With PBE+D3(BJ), we obtain for a sheet of monoclinic SnGeSe4 (P2/m) (1-layer slab) an E_vac − E_CBM of 5.49 eV.
With r²SCAN, we obtain for the (11-20) surface of MgZnO2 (R3m) (9.8 Å film) an E_vac − E_CBM of 3.48 eV.
Calculations on a (110)-oriented cubic AlN surface (F-43m) (thickness t = 15.5 Å) with revPBE+D3(BJ) yield an E_vac − E_CBM of 2.62 eV. Experimentally, AlN (wurtzite, P63mc) has an electron affinity of 1.9 eV (298 K).
With LDA, we obtain for a sheet of monoclinic ZrSnS4 (C2/m) (1-layer slab) an E_vac − E_CBM of 6.45 eV.